First-principles data

RPBE run on S diffusion along the coincidence interface of Cu(111) with O-terminated α-quartz SiO2(0001), 4:1 lattice match, 0° rotation, strains of 2.8% and 2.8% in SiO2 (remark: the same calculation in r2SCAN missed its lab check; an idealized interface) finished: migration energy of the substitutional sulfur–copper vacancy complex along [-101] = 0.84 eV, migration energy of the substitutional sulfur–copper vacancy complex along [1-21] = 0.84 eV
r2SCAN meta-GGA run on S diffusion along the coincidence interface of Cu(111) with C-terminated 3C-SiC(-1-1-1), 13:9 lattice match, 13.9° rotation, strains of -1.4% and -1.4% in SiC (remark: this method missed its lab check; an idealized interface; may depend on the cell's width) finished: migration energy of the substitutional sulfur–copper vacancy complex along [-101] = 1.60 eV, migration energy of the substitutional sulfur–copper vacancy complex along [1-21] = 1.60 eV